Calculated properties

DFT-HSE06 predicts that a Si3≡Si• dangling bond near the Si2N2O/Si(001) interface (1.0 Å into the Si from interface 2, total charge 0, reaction: Si• + H2O → Si-OH + H) (remark: one path at one site in one model; the bonds that change differ from those named; the released atom ends up bonded, not free; not checked against measurements) has an energy of the transition state with respect to the neutral dangling bond plus free H2O of 1.46 eV and an EFS relative to neutral DB + H2O(g) of 0.16 eV. HISS gives a near-interface Ge DB (three O back bonds) in nitrided GeO2 on Ge(001) (5.1 Å into the amorphous GeO2 from interface 1, total charge 0, reaction: Ge• + H2O → Ge-OH + H) (remark: one path at one site in one model; the released atom ends up bonded, not free; an end point may not be fully relaxed; more than one step, with one saddle converged; not checked against measurements) an energy of the transition state with respect to the neutral dangling bond plus free H2O of 1.61 eV. HISS predicts that an As3≡Ga• dangling bond near the HfO2/GaAs(110) interface (1.0 Å into the GaAs from interface 2, the lower (110) face of GaAs against HfO2, total charge 0, reaction: Ga• + H2O → Ga-OH + H) (remark: one path at one site in one model; the dangling bond's spin starts on another atom; the released atom ends up bonded, not free; not checked against measurements) has an energy of the transition state with respect to the neutral dangling bond plus free H2O of 0.71 eV and an EFS relative to neutral DB + H2O(g) of -0.42 eV. HISS predicts that a Si dangling bond (backed by three C) near the interface of SiO2 on the polar faces of 4H-SiC (model 3) (0.6 Å into the 4H-SiC from interface 1, the Si face, (0001), of 4H-SiC against SiO2, total charge 0, reaction: Si• + H2O → Si-OH + H) (remark: one path at one site in one model; the released atom ends up bonded, not free; the top is that of the reactants' approach, before the bond breaks; not checked against measurements) has an energy of the transition state with respect to the neutral dangling bond plus free H2O of 0.18 eV. DFT-HSE06 gives a Si dangling bond (backed by three Si) near the interface of HfSiO4 on Si(001) (0.5 Å into the Si from interface 2, the lower (001) face of Si against HfSiO4, total charge 0, reaction: Si• + H2O → Si-OH + H) (remark: one path at one site in one model; the released atom ends up bonded, not free; an end point may not be fully relaxed; more than one step, with one saddle converged; not checked against measurements) an energy of the transition state with respect to the neutral dangling bond plus free H2O of 0.92 eV.